Simulation summary

r²SCAN run on a-InGaZnO4 at a low density of 5.53 g/cm³, O atom (bonded to 2 In and 1 Ga; 3.21 Å from the defect) at an O vacancy (charge 0; the missing O was bonded to 3 In and 1 Ga; nearest metals In at 1.7 Å, Ga at 1.8 Å, In at 2.4 Å, In at 2.6 Å and Zn at 3.3 Å) (remark: such values missed their lab check; a learned potential made the glass; the sign means little, as η is near 1) finished: nuclear quadrupole coupling constant C_Q of ¹⁷O = -4.07 MHz, η_Q = 0.96